| crystal | space group | case | functional | result |
|---|---|---|---|---|
| CuHg₂GaSe₄ | I4̄2m, No. 121 | (001) slab | r2SCAN | ionization potential (IP) 4.99 eV |
| ScRuP | P6̄2m, No. 189 | - | r2SCAN | density 6.58 g cm⁻³; energy above the convex hull of competing phases -163 meV atom⁻¹; cohesive energy per atom 5.86 eV per atom; density of states at the Fermi energy 0.30 per eV per atom |
| BiCuTe₂ | P3m1, No. 156 | - | HSE06 | theoretical direct band gap 1.04 eV |
| rock-salt aluminum nitride | - | Be(Al) | the study of a defect (r2SCAN, against HSE06's band edges, with one trapped carrier's self-interaction removed) | defect formation energy E_f (EF at midgap, most favorable chemical potentials) 0.33 eV |